Simulation summary

[r2SCAN] CdBa₂Se₂F₂ (P-4m2), neutral Ba monovacancy, supercell of 28 atoms: calculated HOMO-LUMO gap = 0.000 eV
[r2SCAN] mercury selenide (Cmc2₁): lattice parameter a = 4.375 Å, unit-cell edge length b = 7.567 Å, c = 7.150 Å, calculated density = 7.845 g cm⁻³, mean nearest-neighbour distance = 2.675 Å, average distance from Hg to its 4 nearest neighbors = 2.679 Å [expt.: HgSe (F-43m): density 8.25 g/cm³ (300 K)]
[r2SCAN+SOC] Ta2Nb3 (Fmmm): DOS within ~0.4 eV of E_F = 1.357 states/eV per atom
[r2SCAN+D3(BJ)-ATM+SOC] ZnIrLa (P-6m2): V/N = 21.7 Å³ per atom